Computed values

BaZrSi2O7 (P21/c) by HSE06 hybrid DFT -> calculated Eg 6.66 eV
B2 Na1 Pt6 Sr1 (P6/mmm) by r2SCAN meta-GGA -> calculated Eg 0.00 eV
K2 Np1 Rh2 S6 (C2/m) by HSE06 hybrid DFT -> calculated Eg 2.11 eV
O12 Pu1 Rb4 U3 (I4/mmm) by HSE06 hybrid DFT -> calculated Eg 2.84 eV
K3Sr2MoO6 (C2/m) by HSE06 hybrid DFT -> calculated Eg 2.00 eV
Ac2 I2 Pb1 (R3̄m) by r²SCAN+rVV10 -> calculated Eg 0.59 eV
Mg3Mn3O4(BO3)2 (P1) by HSE06 hybrid DFT -> calculated Eg 2.04 eV
Ce1 Rh1 Sn1 (P6̄2m) by r2SCAN meta-GGA -> calculated Eg 0.00 eV; vs measured: band gap 0 eV (ZrNiAl type, a metal, no gap)
CrPaOsO6 (P-31c) by HSE06 hybrid DFT -> calculated Eg 1.28 eV
Mn2 O6 Ti1 (C2/m) by HSE06 hybrid DFT -> calculated Eg 3.37 eV
Tm2Si2O7 (C2/m) by HSE06 hybrid DFT (remark: 4f levels left out) -> calculated Eg 6.63 eV
C₁₇H₁₂FN₃OS₂ (P1̄) by HSE06 hybrid DFT -> calculated Eg 3.80 eV